Calculations on one impact of a neutral 25 eV He atom on clean W(100) surface (normally incident, aimed 0.90 Å from a top-layer W atom and 1.31 Å from one 1.5 Å deep, substrate temperature 0 K, depths relative to the highest substrate atom, negative above it) with r2SCAN molecular dynamics (remark: one trajectory, not a mean) yield a depth of the projectile at t = 0.4 fs of -3.37 angstrom, a depth of the projectile at t = 2.2 fs of -2.72 angstrom, a depth of the projectile at t = 4.1 fs of -2.07 angstrom, a depth of the projectile at t = 6 fs of -1.42 angstrom, a depth of the projectile at t = 8.1 fs of -0.78 angstrom and a depth of the projectile at t = 10.5 fs of -0.29 angstrom.